Computed values

InRb<sub>3</sub>OS<sub>2</sub> in C2/m by r2SCAN+rVV10 shifted to the HSE06 gap => refractive index at long wavelengths 1.86, electronic permittivity 3.45, refractive index at 589 nm 1.92, birefringence at long wavelengths 0.107, birefringence at 589 nm 0.132, Abbe number 17
Na2GaF5 in Cmcm by r2SCAN shifted to the HSE06 gap => refractive index at long wavelengths 1.33, electronic permittivity 1.78, refractive index at 589 nm 1.34, birefringence at long wavelengths 0.007, birefringence at 589 nm 0.007, Abbe number 97
TiRbCl<sub>5</sub> in Imm2 by r2SCAN+rVV10 shifted to the HSE06 gap => refractive index at long wavelengths 1.71, electronic permittivity 2.93, refractive index at 589 nm 1.77, birefringence at long wavelengths 0.067, birefringence at 589 nm 0.087, Abbe number 16
Nb3SeI4Cl3 in P3m1 by r2SCAN+rVV10 shifted to the HSE06 gap => refractive index at long wavelengths 2.75, electronic permittivity 7.54, refractive index at 589 nm 2.91, birefringence at long wavelengths 0.483, birefringence at 589 nm 0.164, onset of direct absorption at 1 per μm 1.62 eV
half-Heusler NiGdSb by r2SCAN shifted to the HSE06 gap => refractive index at long wavelengths 3.92, electronic permittivity 15.4, refractive index at 589 nm 4.96, onset of direct absorption at 1 per μm 1.63 eV, calculated onset above band gap 1.13 eV, onset of direct absorption at 10 per μm 1.70 eV
VNp<sub>2</sub>Cl<sub>8</sub> in C2/m by r2SCAN+U+rVV10 shifted to the HSE06 gap => refractive index at long wavelengths 1.91, electronic permittivity 3.66, refractive index at 589 nm 1.96, birefringence at long wavelengths 0.149, birefringence at 589 nm 0.191, Abbe number 22
K<sub>5</sub>NpO<sub>8</sub> in I-4 by r2SCAN shifted to the HSE06 gap + spin-orbit coupling => refractive index at long wavelengths 1.87, electronic permittivity 3.48, refractive index at 589 nm 2.01, birefringence at long wavelengths 0.082, birefringence at 589 nm 0.319, onset of direct absorption at 1 per μm 2.54 eV
RbNa2Sn2Br7 in Imm2 by r2SCAN+rVV10 shifted to the HSE06 gap => refractive index at long wavelengths 2.27, electronic permittivity 5.18, refractive index at 589 nm 2.50, birefringence at long wavelengths 0.245, birefringence at 589 nm 0.279, onset of direct absorption at 1 per μm 1.57 eV